Computed values

| Crystal | Symmetry | Case | Functional | Voronoi spin population of the atom [electrons] |
|---|---|---|---|---|
| wurtzite GaN | P63mc | F on N's site next to Mn on Ga's site, charge +1, spin 5/2, about Cs symmetry, nucleus: F with 3 Ga at 2.14 to 2.22 Å and 1 Mn at 2.29 Å, part of the defect, 2.29 Å from the atom with the most spin | r2SCAN on HSE06 geometries | 0.066 |